DFT results

## vanadium(III) nitride (space group P-6m2), silver impurity atoms dissolved, Δμ_i ≤ 0 and vacancy E_f ≥ 0 as the only bounds on the rich limits, no limits from other compounds
RPBE on r2SCAN geometries results
remark: the same calculation in r2SCAN missed its lab check; this route is in doubt
equilibrium E_a for V-vacancy-assisted diffusion from the ground-state site, V-rich: 6.21 eV
activation energy for N-vacancy-mediated diffusion at equilibrium under V-rich conditions, referenced to the most stable site: 5.61 eV
activation energy for V-vacancy-mediated diffusion at equilibrium under N-rich conditions, referenced to the most stable site: 4.26 eV
equilibrium E_a for N-vacancy-assisted diffusion from the ground-state site, N-rich: 11.44 eV

## divanadium nitride (space group P-31m), chromium impurity atoms dissolved, Δμ_i ≤ 0 and vacancy E_f ≥ 0 as the only bounds on the rich limits, no limits from other compounds
DFT-r2SCAN results
remark: this method missed its lab check
equilibrium E_a for V-vacancy-assisted diffusion from the ground-state site, V-rich: 5.02 eV
activation energy for V-vacancy-mediated diffusion at equilibrium under N-rich conditions, referenced to the most stable site: 3.38 eV